Computed values

| Compound | Space group | System | Functional | Nearest-neighbor distance of F in bulk, q = -1 [angstrom] | Löwdin charge of F in the bulk, charge state -1 [e] |
|---|---|---|---|---|---|
| SiC | P63mc | interstitial F at the Si core of the basal 90° Shockley partial, 4H polytype, Burgers vector 1/3⟨1-100⟩, line along ⟨11-20⟩, glide plane (0001), core structure: glide set, with the double-period reconstruction, one defect per 12.3 Å of line | r²SCAN | 1.86 | -0.44 |